Crystal & Case & Method & Remark & Result \\
\hline
Al on Ta's site in amorphous Ta50C25N25 & mean over sites & PBEsol on r2SCAN geometries & not checked against measurements; a learned potential made the glass; some hops end in hardly any well; only 2 sites gave a value; sites were chosen for an easy hop of the host's atom & migration barrier into a neighboring Ta vacancy 0.05 eV; vacancy-hop activation energy relative to Ta self-diffusion (migration barrier difference minus binding energy) -1.53 eV \\
substitutional Cu on the Ta site in amorphous Ta4N & mean across local environments, one per site & PBEsol on r2SCAN geometries & not checked against measurements; a learned potential made the glass; sites were chosen for an easy hop of the host's atom & migration barrier into a neighboring Ta vacancy 0.54 eV \\
Rh on Ta's site in amorphous Ta39Al14N47 & mean over sites & RPBE on r2SCAN geometries & not checked against measurements; a learned potential made the glass; some hops don't start from their lowest state; sites were chosen for an easy hop of the host's atom & migration barrier into a neighboring Ta vacancy 1.39 eV \\
substitutional Cu on the Ta site in amorphous Ta36Si14N50 & mean across local environments, one per site & PBEsol on r2SCAN geometries & not checked against measurements; a learned potential made the glass; some hops don't start from their lowest state; the glass settled further at some sites; only 1 site gave a value; sites were chosen for an easy hop of the host's atom & migration barrier into a neighboring Ta vacancy 0.05 eV \\
substitutional Sn on the Ta site in amorphous Ta50N32O18 & mean across local environments, one per site & PBEsol on r2SCAN geometries & not checked against measurements; a learned potential made the glass; only 2 sites gave a value; sites were chosen for an easy hop of the host's atom & migration barrier into a neighboring Ta vacancy 1.05 eV; vacancy-hop activation energy relative to Ta self-diffusion (migration barrier difference minus binding energy) -0.81 eV \\
substitutional Zn on the Ta site in amorphous Ta4N5 & mean across local environments, one per site & PBEsol on r2SCAN geometries & not checked against measurements; a learned potential made the glass; only 1 site gave a value; sites were chosen for an easy hop of the host's atom & migration barrier into a neighboring Ta vacancy 0.34 eV; vacancy-hop activation energy relative to Ta self-diffusion (migration barrier difference minus binding energy) -0.38 eV \\
substitutional Y on the Ta site in amorphous TaN & mean across local environments, one per site & RPBE on r2SCAN geometries & not checked against measurements; a learned potential made the glass; other atoms move most in some hops; some hops don't start from their lowest state; sites were chosen for an easy hop of the host's atom & migration barrier into a neighboring Ta vacancy 0.25 eV; vacancy-hop activation energy relative to Ta self-diffusion (migration barrier difference minus binding energy) -2.22 eV \\
substitutional Rh on the Ta site in amorphous Ta36Si14N50 & mean across local environments, one per site & r2SCAN meta-GGA & not checked against measurements; a learned potential made the glass; only 1 site gave a value; sites were chosen for an easy hop of the host's atom & migration barrier into a neighboring Ta vacancy 1.56 eV \\
substitutional Si on the Ta site in amorphous Ta4N5 & mean across local environments, one per site & PBEsol on r2SCAN geometries & not checked against measurements; a learned potential made the glass; sites were chosen for an easy hop of the host's atom & migration barrier into a neighboring Ta vacancy 0.62 eV \\
substitutional Na on the Ta site in amorphous TaC & mean across local environments, one per site & r2SCAN meta-GGA & not checked against measurements; a learned potential made the glass; some hops end in hardly any well; only 2 sites gave a value; sites were chosen for an easy hop of the host's atom & migration barrier into a neighboring Ta vacancy 0.60 eV \\
substitutional Na on the Ta site in amorphous Ta50Si20N30 & mean across local environments, one per site & RPBE on r2SCAN geometries & not checked against measurements; a learned potential made the glass; only 2 sites gave a value; sites were chosen for an easy hop of the host's atom & migration barrier into a neighboring Ta vacancy 0.39 eV; vacancy-hop activation energy relative to Ta self-diffusion (migration barrier difference minus binding energy) -1.61 eV \\
Cu on Ta's site in amorphous Ta2N & mean over sites & PBEsol on r2SCAN geometries & not checked against measurements; a learned potential made the glass; only 1 site gave a value; sites were chosen for an easy hop of the host's atom & migration barrier into a neighboring Ta vacancy 0.24 eV \\